First-principles data

Q: What does transition-state theory on rev-vdW-DF2//r2SCAN+rVV10 give for the reaction NH2* → NH* + H* (decomposition of an adsorbed fragment; the group's H moves to a surface C atom that is two bonds from its site) at two neighbouring top atoms (C-NH2 and bare C) on otherwise H-covered (000-1) surface of 4H-SiC (0.98 nm² cell) (remark: r2SCAN+rVV10 missed its lab check on barriers)?
A: The log10(k/s⁻¹) at 1100 °C is 9.7, the log10(k/s⁻¹) at 1350 °C is 10.2 and the log10(k/s⁻¹) at 1600 °C is 10.6.

Task: estimate the transition-state theory on rev-vdW-DF2//r2SCAN+rVV10 result for the etch step *NbF2 + *F → NbF3(g) (the Nb is an adatom, and takes F from the terrace) on Nb(110) with 0.8 F per nm² on its terrace (1.23 nm² cell) (remark: not checked against measurements; the products lie above the transition state).
Answer: log10(k/s⁻¹) for barrier crossing at 25 °C 2.2, log10(k/s⁻¹) for barrier crossing at 250 °C 6.9 and log10(k/s⁻¹) for barrier crossing at 600 °C 9.4

Task: estimate the transition-state theory on HSE06-D3(BJ)//r2SCAN+rVV10 result for the reaction GeH4(g) + H* → GeH3* + H2(g) (exchange with a surface group; the two bonds swap partners) at a surface Si atom on Si(001)-(2×1):H at an in-plane strain of +3.0% (2.51 nm² cell) (remark: not checked against measurements; a lower path may exist).
Answer: log10 of the rate constant in s⁻¹ from the adsorbed state at 800 °C 0.9

Q: What does transition-state theory on rev-vdW-DF2//r2SCAN+rVV10 give for the reaction Si2Cl6 → SiCl3* + SiCl3* (dissociative adsorption; SiCl3 = trichlorosilyl) on bare β-Si3N4(0001) (1.50 nm² cell) (remark: r2SCAN+rVV10 missed its lab check on barriers)?
A: The log10 of the rate constant (s⁻¹) for reaction from the adsorbed state at 100 °C is -8.2, the log10 of the rate constant (s⁻¹) for reaction from the adsorbed state at 200 °C is -3.7, the log10 of the rate constant (s⁻¹) for reaction from the adsorbed state at 300 °C is -0.7 and the log10 of the rate constant (s⁻¹) for reaction from the adsorbed state at 400 °C is 1.4.

Q: What does transition-state theory on ωB97M-V//r2SCAN+rVV10 with a CCSD(T) cluster correction give for the reaction O-H* + AlEt3 → O-AlEt2* + C2H6 (first ligand exchange) on α-cristobalite SiO2(101) with 4.9 single silanols per nm² (1.63 nm² cell) (remark: r2SCAN+rVV10 missed its lab check on barriers)?
A: The log10 of the rate constant in s⁻¹ from the adsorbed state at 100 °C is 4.6, the log10 of the rate constant in s⁻¹ from the adsorbed state at 200 °C is 6.3, the log10 of the rate constant in s⁻¹ from the adsorbed state at 300 °C is 7.4 and the log10 of the rate constant in s⁻¹ from the adsorbed state at 400 °C is 8.2.

Q: What does transition-state theory on HSE06-D3(BJ)//r2SCAN+rVV10 give for the ligand transfer F* + Si(CH3)4 → CH3* + SiF(CH3)3, which hands CH3 to a top Al atom (originally bonded to 3 O and 3 F) on fluorinated α-Al2O3(0001), with 15.3 F per nm² (1.37 nm² cell) (remark: r2SCAN+rVV10 missed its lab check on barriers; a surface atom is also pulled from its site)?
A: The log10 of the rate constant (s⁻¹) from the adsorbed state at 150 °C is -27.9, the log10 of the rate constant (s⁻¹) from the adsorbed state at 250 °C is -20.0 and the log10 of the rate constant (s⁻¹) from the adsorbed state at 350 °C is -14.6.

Task: estimate the transition-state theory on RPBE//r2SCAN+rVV10 result for the reaction SiH2Cl* → SiHCl* + H* (decomposition of an adsorbed fragment; the group's H moves to a surface Si atom that is three or more bonds from its site, and its Si atom bonds to a surface Ge atom that is two bonds from its site) at the two atoms of one dimer (Si-SiH2Cl and Si-Cl) on otherwise clean Si(001) 2×1 surface with one Ge atom in the nearest equivalent outermost-layer site not bonded to the site (2.36 nm² cell) (remark: r2SCAN+rVV10 missed its lab check on barriers; a bare dimer is flat rather than buckled in some state; a spin crossing wasn't calculated; a structure isn't fully relaxed).
Answer: log10(k/s⁻¹) at 400 °C 5.6, log10(k/s⁻¹) at 600 °C 7.3, log10(k/s⁻¹) at 800 °C 8.4 and log10(k/s⁻¹) at 1000 °C 9.1

Task: estimate the transition-state theory on r2SCAN+rVV10 result for the reaction O-H* + AlMe3 → O-AlMe2* + CH4 (first ligand exchange) on amorphous Ta2O5 with 4.7 OH per nm² (1.27 nm² cell) (remark: this method missed its lab check on barriers; one patch of a glass that a learned potential made).
Answer: log10 of the rate constant in s⁻¹ from the adsorbed state at 100 °C 10.1, log10 of the rate constant in s⁻¹ from the adsorbed state at 200 °C 10.6, log10 of the rate constant in s⁻¹ from the adsorbed state at 300 °C 10.9 and log10 of the rate constant in s⁻¹ from the adsorbed state at 400 °C 11.0